Simulation summary

Formula & Space group & Case & Theory & Remark & Electron affinity [eV] & experiment \\
\hline
Ga2AlP3 & P3m1 & (11-20) surface, 7.7 Å film & HSE06@PBE & - & 4.01 & - \\
monoclinic BiSbTe3 & C2/m & free-standing 2D crystal, 2 monolayers & PBE+D3(BJ) & - & 4.33 & - \\
chalcopyrite CuInS2 & I-42d & (110) surface, 3.9 Å film & GGA-PBEsol & - & 3.90 & CuInS2 (chalcopyrite, I-42d): electron affinity = 4.04 eV \\
Al8Te4SeS3 & - & sheet & optB86b-vdW & doubtful & 3.94 & - \\
rhombohedral MgZnO2 & R3m & (11-20)-oriented surface, 4.9 Å thick & GGA-PBE & - & 3.47 & - \\
orthorhombic Ti2SeS & Imm2 & (100)-oriented surface, 6.6 Å thick & rev-vdW-DF2 & - & 4.01 & - \\
monoclinic W2Mo3S3Se7 & Cm & free-standing 2D crystal, 1 layer thick & r²SCAN & doubtful & 4.02 & - \\
wurtzite copper monochloride & P63mc & (11-20)-oriented surface, 7.7 Å thick & PW91 & - & 3.60 & - \\